Computed values

* a-InGaZnO (In:Ga:Zn = 10:1:1), In atom (with a share of the trapped electrons; neighbours O at 2.21, 2.22, 2.22 and 2.29 Å; nearest metal Zn at 3.04 Å; 1.96 Å from the defect) at an O vacancy (charge 0; the missing O was bonded to 3 In; nearest metals In at 2.0 Å, In at 2.1 Å, In at 2.3 Å, In at 2.9 Å and Zn at 3.2 Å): LAK on r2SCAN geometries (remark: such values missed their lab check, which had only other elements; a learned potential made the glass; it may ionize in a larger cell) QCC C_Q for In-115 170 MHz, EFG asymmetry parameter η 0.84
* amorphous In-Zn-O with In:Zn = 1:2, In atom (bonded to 4 O and 1 H; to 5 O without the defect; 1.87 Å from the defect) at an O vacancy holding two H (charge +2; as one H on metal and a hydroxyl; the missing O was bonded to 2 In and 2 Zn; nearest metals Zn at 2.0 Å, In at 2.1 Å, In at 2.6 Å, Zn at 3.0 Å and Zn at 3.0 Å): HSE06 on r2SCAN geometries (remark: such values missed their lab check, which had only other elements; a learned potential made the glass) QCC C_Q for In-115 -194 MHz